compound; space group; theory; result
As1 P1 Sn1 Zn1; I2_12_12_1, #24; PBEsol; mean electron mass 0.03 m_e
C6 Cr1 Mo1 Si4; P3m1, #156; LDA; "density of states within about 0.4 eV of the Fermi level 0.301 states/eV per atom; spin polarisation near the Fermi level 13.71 %; largest spin moment on one atom 1.852 μB"